Simulation summary

monoclinic Zn4O(AsO4)2 (space group P2_1/c, monoclinic) | r2SCANh (remark: without LO-TO splitting) | highest zone-center phonon frequency: 930 cm⁻¹
KTbPdO3 (space group C2/m) | hybrid DFT (HSE06) (remark: without LO-TO splitting) | highest zone-center phonon frequency: 711 cm⁻¹
tetragonal ordered HgSn0.5Si0.5P2 (space group I-4, tetragonal) | r2SCANh (remark: without LO-TO splitting) | highest zone-center phonon frequency: 460 cm⁻¹
BaPb(BO3)2 (space group R-3) | r2SCANh (remark: without LO-TO splitting) | highest zone-center phonon frequency: 1231 cm⁻¹
rhombohedral Sr3Nb2O8 (space group R-3m, rhombohedral) | r2SCANh (remark: without LO-TO splitting) | highest zone-center phonon frequency: 894 cm⁻¹
orthorhombic KZrSnF7 (space group Pmna, orthorhombic) | PBE0 (remark: without LO-TO splitting) | highest zone-center phonon frequency: 557 cm⁻¹
tetragonal DyNbO4 (space group I4_1/a, tetragonal) | PBE0 (remark: without LO-TO splitting) | highest zone-center phonon frequency: 824 cm⁻¹
orthorhombic Tl3TaO4 (space group Imm2, orthorhombic) | r2SCANh (remark: without LO-TO splitting) | highest zone-center phonon frequency: 862 cm⁻¹
orthorhombic Ti2SnO6 (space group Pnnm, orthorhombic) | r2SCANh (remark: without LO-TO splitting) | highest zone-center phonon frequency: 812 cm⁻¹
RbCO2N5 (space group Cc) | r2SCAN+rVV10 (remark: without LO-TO splitting) | highest zone-center phonon frequency: 1553 cm⁻¹
orthorhombic BaCuScS3 (space group Cmcm, orthorhombic) | DFT (r2SCAN) (remark: without LO-TO splitting) | highest zone-center phonon frequency: 316 cm⁻¹
monoclinic Rb2Sb4S7 (space group P2_1/c, monoclinic) | r2SCAN+rVV10 (remark: without LO-TO splitting) | highest zone-center phonon frequency: 349 cm⁻¹